Simulation summary

## Chevrel-phase Mo3S4 (10-11)
DFT-r2SCAN results
work function: 5.26 eV

## Ca6 Cr2 H1 N6 (R-3)
DFT-r2SCAN results
remark: the magnetic order is undecided
magnetization M: 0.00 Bohr magnetons per atom

## Cr1 O6 Te1 Y1 (P-31c)
r²SCAN+U results
V/N: 12.3 Å3/atom

## Sr3Mo2O9 (R-3c)
DFT-HSE06 results
calculated band-gap energy: 4.18 eV

## Cr1 O6 Tm3 (R-3)
Boltzmann equation in r²SCAN results
remark: without scattering by spins
max-to-min anisotropy ratio of the phonon thermal conductivity at 300 K from r²SCAN BTE calculations: 1.21
κ_lat along the lowest-conductivity axis (T = 300 K, BTE, r²SCAN): 12.61 W/mK
average κL at 300 K (BTE, r2SCAN): 14.35 W/mK

## Mg1 Se2 Zn1 (P-4m2)
DFT-r2SCAN results
formation energy: -1.14 eV per atom

## Cd2 O6 Sb1 Sc1 (P2_1/c)
DFT-HSE06 results
calculated Eg^dir: 3.70 eV
calculated Eg^SOC: 3.70 eV

## LuGaO3 (P63cm)
DFT-HSE06 results
calculated Eg^dir: 4.60 eV
calculated Eg^SOC: 4.58 eV
crystal density: 8.19 g/cm³
energy relative to competing phases: 14 meV atom⁻¹
observed: LuGaO3 (phase not stated): density = 8.8 g/cm³